Simulation summary

HSE gives an Al-on-Pb substitution in La3PbC in R-3m (1/7 substitution) (remark: doubtful: it includes the strain energy of another functional's geometry) a substitution energy of 1.16 eV. r²SCAN predicts that a Ga-on-Sn substitution (next to 5 S and 1 Te) in Sn4S6SeTe in Cm (1/8 substitution) has a substitution energy of 0.51 eV.